Computed values

BaB2O4 in Pbcn | r2SCAN | net magnetization 0.00 Bohr magnetons per atom
Pt-Cu compound Pt5Cu in Cmmm, orthorhombic | r2SCAN | formation energy -0.10 eV per atom
La3BiO6 in R-3 | r2SCANh | calculated Eg (direct) 3.86 eV | calculated E_gap with SO coupling 3.43 eV | calculated density 6.64 g/cc | decomposition energy ΔEd (compound minus competing phases) 64 meV atom⁻¹
delafossite copper scandium oxide in R-3m, rhombohedral, (01-12) facet | the study of adsorption in HSE06+D4 (starting from r2SCAN's structures) | energy of adsorption of OH from the D4-corrected HSE06 hybrid functional 0.46 eV
Ag2CdGeTe3Se in Cm, monoclinic, (221) facet | r2SCAN | surface energy σ 0.29 J m-2
Y5Si4 in P41212, (001) surface | r2SCAN | surface energy σ 1.16 J m-2
lanthanum zinc germanide (LaZn3Ge) in Cmcm, orthorhombic | r2SCAN+rVV10 | cell volume per atom 18.9 Å3/atom
cobalt tin boride (Co21Sn2B6) in Fm-3m, cubic, copper dissolved at low concentration | r2SCAN | solution energy of Cu 0.11 eV | E_sol(Cu) at the solubility limit 0.11 eV | change in supercell volume due to one Cu atom -0.3 Å^3 | heat of solution at saturation minus that from the element 0.00 eV